DFT results

With r2SCAN with HSE06 band edges, we obtain for potassium/Ga₂AsSb(001) (remark: this method failed a lab check: a barrier's change between two contacts on one III–V crystal; this method failed a lab check: a barrier's change between two nitrides or other such compounds on Si or Ge) an electron barrier of -0.21 eV and a hole barrier of 0.62 eV.
With r2SCAN+rVV10 with HSE06 band edges, we obtain for Gd₃BiO₃(001) with a cobalt disilicide (111) overlayer (remark: this method failed a lab check: a barrier's change between two metals on one substrate; 4f levels left out) an electron barrier of 1.02 eV and a hole barrier of -0.40 eV.
Calculations on PdBi₂/indium arsenide (001) with r2SCAN with HSE06 band edges (remark: this method failed its lab check) yield an electron barrier of -0.38 eV and a hole barrier of 0.63 eV.
Calculations on RbErO₂(10-14) with a VIr₃(110) overlayer with r2SCAN+rVV10 with HSE06 band edges (remark: this method failed a lab check: a barrier's change between two metals on one substrate; 4f levels left out) yield an electron barrier of 1.67 eV and a hole barrier of 3.42 eV.
Calculations on copper dialuminide/silicon(001) with r2SCAN with HSE06 band edges (remark: this method failed its lab check) yield an electron barrier of 0.61 eV and a hole barrier of 0.51 eV.
With r2SCAN with HSE06 band edges, we obtain for YPb2 on AlN(0001) (remark: this method failed its lab check) an electron barrier of 2.40 eV and a hole barrier of 3.21 eV.
With r2SCAN with HSE06 band edges, we obtain for PdGa/boron phosphide (001) (remark: this method failed its lab check) an electron barrier of 1.25 eV and a hole barrier of 0.69 eV.
Calculations on potassium/InGaP₂(110) with r2SCAN with HSE06 band edges (remark: this method failed a lab check: a barrier's change between two contacts on one III–V crystal; this method failed a lab check: a barrier's change between two nitrides or other such compounds on Si or Ge) yield an electron barrier of 0.85 eV and a hole barrier of 0.88 eV.
Calculations on dihafnium silicide/silicon(001), with interfacial C with r2SCAN with HSE06 band edges (remark: this method failed its lab check) yield an electron barrier of 0.31 eV and a hole barrier of 0.81 eV.
Calculations on platinum silicide/silicon(110), with interfacial O with r2SCAN with HSE06 band edges (remark: this method failed its lab check) yield an electron barrier of 0.70 eV and a hole barrier of 0.42 eV.
Calculations on ruthenium diantimonide (101) with a tantalum(100) overlayer with r2SCAN+rVV10 with HSE06 band edges (remark: this method failed a lab check: a barrier's change between two metals on one substrate) yield an electron barrier of 0.45 eV and a hole barrier of 0.07 eV.
Calculations on La(111) on LiF(001) (rock salt structure) with r2SCAN+rVV10 with HSE06 band edges yield an electron barrier of 4.48 eV.